HSE06 hybrid DFT predicts that AgRh3NiPt4 in Fmm2 (remark: doubtful) has an enthalpy of formation of -0.05 eV/atom.
r2SCAN+SOC gives La₄Ru₄SnGeSi₂ in I4mm a volume per atom of 22.7 Å³ per atom.